Calculated properties

formula & space group & theory & remark & average altermagnetic splitting ⟨ΔE⟩ from HSE06 [eV] \\
\hline
Sr2Ru2O7 & Fd-3m & a test of r2SCAN's magnetic order (no splitting calculated) & not an altermagnet & 0.000 \\
SrMn2GaAsO3 & I4mm & a test of r2SCAN's magnetic order (no splitting calculated) & not an altermagnet & 0.000 \\